| Crystal | Space group | Method | Result |
|---|---|---|---|
| Ni2MnSnO6 | R3 | r2SCAN+U shifted to the HSE06 gap | refractive index at 589 nm (across c) 2.53; refractive index at 589 nm (along c) 2.55 |
| NaPu(CO3)2 | No. 26 | r2SCAN shifted to the HSE06 gap | refractive index at 589 nm (along a) 1.77; refractive index at 589 nm (along b) 1.75; refractive index at 589 nm (along c) 1.65 |
| Cs2YP2S7 | C2 | r2SCAN+rVV10 shifted to the HSE06 gap | refractive index at 589 nm (at 25° from a) 2.16; refractive index at 589 nm (along b) 2.24; refractive index at 589 nm (at 45° from c) 2.29 |
| NaLiPaSe3 | P21/m | r2SCAN+rVV10 shifted to the HSE06 gap | refractive index at 589 nm (at 29° from a) 2.39; refractive index at 589 nm (at 26° from b) 2.60; refractive index at 589 nm (at 39° from c) 2.65 |
| CsGd2CuTeS3 | No. 63 | r2SCAN+rVV10 shifted to the HSE06 gap | refractive index at 589 nm (along a) 2.77; refractive index at 589 nm (along b) 2.57; refractive index at 589 nm (along c) 2.68 |
| CsH3F4 | No. 167 | r2SCAN shifted to the HSE06 gap | refractive index at 589 nm (across c) 1.37; refractive index at 589 nm (along c) 1.34 |
| NbSeS | No. 160 | r2SCAN+rVV10 shifted to the HSE06 gap | refractive index at 589 nm (across c) 3.11; refractive index at 589 nm (along c) 2.78 |
| PbB5O7F3 | Cmc21 | r2SCAN shifted to the HSE06 gap | refractive index at 589 nm (along a) 1.67; refractive index at 589 nm (along b) 1.58; refractive index at 589 nm (along c) 1.65 |